First-principles data

Q: What does GGA-PBEsol give for a (001)-oriented surface of α-Sr₂CrO₄ (#139) (6.3 Å thick film)?
A: The density of states N(E) averaged over approximately E_F ± 0.2 eV is 0.423 states/eV per atom, the degree of spin polarisation around E_F is 92.26 % and the maximum site-projected spin moment is 1.486 Bohr magnetons.

Q: What does HSE give for the (110) surface of CaY2Ru (P4/mmm) (9.6 Å film)?
A: The density of states N(E) averaged over approximately E_F ± 0.2 eV is 0.761 states/eV per atom.

Q: What does optB88-vdW give for ordered Ag₂Te₀.₅Se₂.₅ (#87)?
A: The density of states N(E) averaged over approximately E_F ± 0.2 eV is 0.497 states/eV per atom.

Q: What does vdW-DF2 give for a (001)-oriented surface of Ge1 Ru1 Si1 (#129) (21.5 Å thick film)?
A: The density of states N(E) averaged over approximately E_F ± 0.2 eV is 0.350 states/eV per atom.

Q: What does r²SCAN give for the (100) surface of TaW3Mo4 (Immm) (7.9 Å film)?
A: The density of states N(E) averaged over approximately E_F ± 0.2 eV is 0.850 states/eV per atom.

Task: estimate the r2SCAN+SOC result for a (112̄0)-oriented surface of Ag1 Ba2 Cu1 (#160) (9.2 Å thick film).
Answer: density of states N(E) averaged over approximately E_F ± 0.2 eV 0.710 states/eV per atom

Q: What does r²SCAN give for the (101) surface of Hf2Ni2Ga (P4/mbm) (11.8 Å film)?
A: The density of states N(E) averaged over approximately E_F ± 0.2 eV is 0.670 states/eV per atom.

Q: What does HSE give for the (110) surface of Pt3Si (C2/m) (13.6 Å film)?
A: The density of states N(E) averaged over approximately E_F ± 0.2 eV is 0.354 states/eV per atom.

Q: What does GGA-PBEsol give for a (101)-oriented surface of Ag1 Cu4 Zn5 (#123) (11.2 Å thick film)?
A: The density of states N(E) averaged over approximately E_F ± 0.2 eV is 0.266 states/eV per atom.

Task: estimate the PBEsol+SOC result for a (0001)-oriented surface of Cd2 Eu1 Sb2 (#164) (14.9 Å thick film) (remark: doubtful).
Answer: density of states N(E) averaged over approximately E_F ± 0.2 eV 0.844 states/eV per atom

Q: What does HSE give for Ba1 Bi2 Pd1 Rh1 (#11)?
A: The density of states N(E) averaged over approximately E_F ± 0.2 eV is 0.495 states/eV per atom.

Q: What does HISS give for a (101̄1)-oriented film of Cr8 Ru5 (t ≈ 8 Å, outermost Cr atoms replaced with Ta)?
A: The density of states N(E) averaged over approximately E_F ± 0.2 eV is 0.672 states/eV per atom.

Q: What does GGA-PBEsol give for a (110)-oriented surface of Al4 Ni3 Ru2 Ti1 (#99) (6.3 Å thick film)?
A: The density of states N(E) averaged over approximately E_F ± 0.2 eV is 0.553 states/eV per atom.

Task: estimate the TASK result for a (101)-oriented surface of Bi1 Ga2 Sn2 (#139) (7.5 Å thick film) (remark: doubtful).
Answer: density of states N(E) averaged over approximately E_F ± 0.2 eV 0.347 states/eV per atom

Q: What does LDA give for a (001)-oriented surface of Co1 Se2 (#227) (11.9 Å thick film)?
A: The density of states N(E) averaged over approximately E_F ± 0.2 eV is 0.704 states/eV per atom.

Task: estimate the r²SCAN result for the (100) surface of Co8Pt3 (C2/m) (7.8 Å film).
Answer: density of states N(E) averaged over approximately E_F ± 0.2 eV 0.754 states/eV per atom, degree of spin polarisation around E_F -66.63 % and maximum site-projected spin moment 2.190 Bohr magnetons

Q: What does GGA-PBEsol give for a (110)-oriented surface of Cu4 Sc1 Y5 (#123) (4.8 Å thick film)?
A: The density of states N(E) averaged over approximately E_F ± 0.2 eV is 1.202 states/eV per atom.

Task: estimate the GGA-PBEsol result for TbPo (Fm-3m).
Answer: density of states N(E) averaged over approximately E_F ± 0.2 eV 4.621 states/eV per atom, Fermi velocity averaged over the Fermi surface 0.716 10⁵ m/s, degree of spin polarisation around E_F -90.12 % and maximum site-projected spin moment 5.595 Bohr magnetons

Task: estimate the WC result for a (0001)-oriented surface of In2 Te1 (#164) (22.1 Å thick film).
Answer: density of states N(E) averaged over approximately E_F ± 0.2 eV 0.323 states/eV per atom

Q: What does r2SCAN+rVV10+SOC give for a (100)-oriented surface of Hf1 Pt1 Ru1 Si2 (#119) (3.9 Å thick film) (remark: doubtful)?
A: The density of states N(E) averaged over approximately E_F ± 0.2 eV is 0.368 states/eV per atom.

Q: What does GGA-PBEsol give for the (100) surface of Ta2NbGa2 (P4/mbm) (13.7 Å film)?
A: The density of states N(E) averaged over approximately E_F ± 0.2 eV is 0.599 states/eV per atom.

Task: estimate the r²SCAN result for a (010)-oriented surface of N6 Sc1 Zr5 (#12) (9.6 Å thick film).
Answer: density of states N(E) averaged over approximately E_F ± 0.2 eV 0.369 states/eV per atom

Task: estimate the N12 result for a (101̄0)-oriented film of Ni2 Si1 Zr1 (≈10-Å-thick layer with the outermost Ni substituted by Ru, indices in the ordered crystal's lattice basis).
Answer: density of states N(E) averaged over approximately E_F ± 0.2 eV 0.599 states/eV per atom

Task: estimate the r²SCAN result for a (010)-oriented surface of ordered WSi₁.₅Ge₀.₅ (#38) (6.9 Å thick film) (remark: doubtful).
Answer: density of states N(E) averaged over approximately E_F ± 0.2 eV 0.584 states/eV per atom

Q: What does HSEsol give for a (100)-oriented surface of Ni3 Ta2 (#129) (7.8 Å thick film)?
A: The density of states N(E) averaged over approximately E_F ± 0.2 eV is 0.589 states/eV per atom.

Q: What does HSE give for a (110)-oriented surface of Mg3 Ru2 Y4 (#10) (10.2 Å thick film)?
A: The density of states N(E) averaged over approximately E_F ± 0.2 eV is 0.587 states/eV per atom.

Q: What does GGA-PBEsol give for a (112̄0)-oriented surface of Cd2 Ho1 (#191) (9.8 Å thick film) (remark: doubtful: the run may have ended in a false, metastable or unconverged electronic or spin state)?
A: The density of states N(E) averaged over approximately E_F ± 0.2 eV is 2.222 states/eV per atom, the degree of spin polarisation around E_F is -63.56 % and the maximum site-projected spin moment is 3.528 Bohr magnetons.

Q: What does GGA-PBEsol give for the (100) surface of ErRu2Si2 (I4/mmm) (8.3 Å film) (remark: doubtful)?
A: The density of states N(E) averaged over approximately E_F ± 0.2 eV is 2.050 states/eV per atom.

Q: What does HSE give for a (001)-oriented surface of Al12 Ni1 (#204) (3.7 Å thick film)?
A: The density of states N(E) averaged over approximately E_F ± 0.2 eV is 0.284 states/eV per atom.

Q: What does r2SCAN+D3(BJ) give for a two-dimensional (2D) nanosheet of ordered Hf₀.₈Zr₀.₂S₀.₂Te₁.₈ (#8) (thickness of 2 layers)?
A: The density of states N(E) averaged over approximately E_F ± 0.2 eV is 0.149 states/eV per atom.

Q: What does r2SCAN+rVV10 give for a (100)-oriented surface of Co2 Pd1 Si2 (#127) (9.9 Å thick film) (remark: doubtful: the cells may be in different spin or electronic states, so their differences needn't come from the stated change)?
A: The density of states N(E) averaged over approximately E_F ± 0.2 eV is 0.650 states/eV per atom.

Task: estimate the LDA (VWN) result for a (112̄0)-oriented surface of As2 Cu1 Y2 (#194) (8.1 Å thick film).
Answer: density of states N(E) averaged over approximately E_F ± 0.2 eV 0.555 states/eV per atom